LAK on r2SCAN geometries predicts that an O atom (bonded to 1 In, 1 Ga and 2 Zn; 2.75 Å from the defect) at interstitial H (charge -1; as H on metal; nearest metals Ga at 1.6 Å, Zn at 2.0 Å, Ga at 2.8 Å, In at 3.0 Å and Ga at 3.3 Å) in InGaZnO4 in the amorphous phase (remark: such values missed their lab check; a learned potential made the glass; usually not the lowest form at this charge; includes a lasting rearrangement of the glass) has a ¹⁷O quadrupolar coupling constant C_Q of -2.40 MHz.